Compound	Symmetry	System	Theory	Remark	Result
cinnabar (HgS)	P3$_{2}$21, #154	antimony dopant on a sulfur site	the study of a defect (r²SCAN+rVV10, against HSE06's band edges)	-	defect formation enthalpy at mid-gap E$_{F}$ under the growth conditions most favourable to the defect 1.15 eV
Hg$_{4}$CdSe$_{4}$S	I-4m2, #119	-	r²SCAN+rVV10	-	bulk elastic modulus 54 GPa
Hf$_{3}$Co$_{8}$Ga	R3m, #160	-	r2SCAN meta-GGA	-	V/N 13.2 Å3/atom
ZnMoO4	P-1	interstitial Au	the study of a defect (r²SCAN, against HSE06's band edges)	-	defect formation enthalpy at mid-gap E$_{F}$ under the growth conditions most favourable to the defect 1.38 eV; mid-gap formation enthalpy ΔH$_{f}$ of the Au interstitial (Δμ_Au = 0 relative to the element) 1.38 eV
Zn$_{2}$GeSiN$_{4}$	P2$_{1}$, #4	(101) facet	r2SCAN meta-GGA	may be polar	surface formation energy 2.07 J/m2
ZnIn2SnP4	I-42m	neutral Zn vacancy, Zn-rich	r2SCAN meta-GGA	-	defect formation enthalpy ΔH$_{f}$ 3.43 eV
Ag$_{2}$Ga$_{2}$Te$_{3}$Se	C2, #5	-	HSE06 hybrid DFT	-	HSE06 hole complexity factor 0.9; HSE06 hole effective mass along the lightest direction 0.25 m0; HSE06 hole effective mass along the heaviest direction 0.59 m0; minimum vertical separation between the two highest valence bands near the VBM (HSE06) 0.12 eV; assured valence-band Fermi surface complexity factor N$_{v}$*K* from HSE06 0.9; assured hole density-of-states effective mass (HSE06) 0.36 m0
CaMnFeGe$_{2}$	P4/nmm, #129	-	r2SCAN meta-GGA	-	γ (most stable face and termination) 0.65 J/m2; work function Φ for the most stable facet and termination 2.24 eV
Cu$_{2}$ZnIn$_{2}$S$_{5}$	C222$_{1}$, #20	-	HSE06 hybrid DFT	-	calculated energy band gap 1.45 eV
Cs$_{2}$HgPtBr$_{6}$	I4/mmm, #139	-	r²SCAN+rVV10	-	bulk elastic modulus 19 GPa
CaPb3Te4	R-3m	-	HSE06 with spin-orbit coupling	-	calculated energy band gap 0.50 eV
NaTlBi4	Cmcm	-	r²SCAN+rVV10	-	ΔE$_{f}$ -0.09 eV/atom
Mg$_{4}$CdS$_{5}$	R3m, #160	-	HSE06 hybrid DFT	-	calculated energy band gap 3.34 eV
AuCu4Er(100)	F-43m	-	r2SCAN meta-GGA	on the Er side of (100), O next to Er, H to Cu and Er	DFT-r2SCAN reaction barrier for H$_{2}$O dissociation from the adsorbed molecular precursor 0.27 eV; r2SCAN transition-state energy for H$_{2}$O dissociation -0.742 eV; r2SCAN dissociative adsorption energy of H$_{2}$O (adjacent fragments) -2.30 eV
HfTi$_{2}$	P6/mmm, #191	(10-11) facet	r2SCAN meta-GGA	on (10−11), O next to Hf and Ti, H to Hf	DFT-r2SCAN reaction barrier for H$_{2}$O dissociation from the adsorbed molecular precursor 0.24 eV; r2SCAN transition-state energy for H$_{2}$O dissociation -0.84 eV
Hf$_{4}$Al$_{3}$	P6/mmm, #191	-	r²SCAN+rVV10	-	bulk elastic modulus 124 GPa